First-principles data

[HSE06] cubic lanthanum nitride La4N3 [Pm-3m] (remark: without LO-TO splitting): maximum zone-center phonon frequency (no LO-TO splitting) = 300 cm^-1
[rVV10] monoclinic TeCl3 [Cm], at 6 GPa (remark: without LO-TO splitting): maximum zone-center phonon frequency (no LO-TO splitting) = 314 cm^-1
[r2SCAN] trigonal BaCa2MgSi2O8 [P-3] (remark: without LO-TO splitting): maximum zone-center phonon frequency (no LO-TO splitting) = 1006 cm^-1
[HSE06] rhombohedral intermetallic BaPdZn2 [R3m] (remark: without LO-TO splitting): maximum zone-center phonon frequency (no LO-TO splitting) = 185 cm^-1